Q: What does r²SCAN give for ordered In₀.₅Ga₀.₅P (R3m) (in the InGaAs₂ lattice)?
A: The average nearest-neighbor distance ⟨dNN⟩ is 2.506 angstrom and the average P-site bond length (4 nearest neighbors) is 2.554 angstrom.